## HfZrO4 (Pc), Ga on Hf's site next to Si on Hf's site, an ordered alloy
hybrid DFT (HSE06) results
remark: the host may rearrange around Ga_Hf–Si_Hf(+1)
spin magnetic moment in the +1 charge state: 2 μ_B

## trigonal Tc₂CoO₈ (#164)
r²SCAN+U+rVV10 results
μ0M: 0.21 T

## monoclinic Ga₂Ag₂TeSe₃ (#5), N on the Te site (N_Te), in the growth limit that most favours this defect
r²SCAN+rVV10 with HSE06 band edges results
formation energy at the VBM for charge state 0: 3.12 eV
formation energy at the VBM for charge state -1: 3.16 eV

## orthorhombic Al₂InN₃ (#36), (110) face, InAlN termination above N
DFT (r2SCAN) results
height of occupied surface states above the valence-band maximum (VBM): 0.31 eV
empty surface state depth below EC: 0.27 eV
mean of the two principal surface stresses (tension positive): 0.0 N/m